Simulation summary

## the intermediate in the aqueous cleavage of the B-O bond of B(OH)2-OSi(OH)3 (a cluster model of borosilicate glass) by F⁻, 2 further explicit waters, etchant at 1 mol/L, associative path; at this point: adduct
B3LYP-D4/C-PCM results
B-O distance (bond to the leaving group): 1.458 Å
B-F distance (new bond): 1.452 Å
angle between the new bond and the bond to the leaving group: 107 degrees

## second transition state in the aqueous cleavage of the B-O bond of B(OH)2-OSi(OH)3 (a cluster model of borosilicate glass) by water, 1 further explicit water, in pure water, associative path; at this point: B-O breaks and 2 H transfers
B3LYP-D4/C-PCM results
B-O distance (bond to the leaving group): 1.559 Å
magnitude of the imaginary frequency: 432 cm-1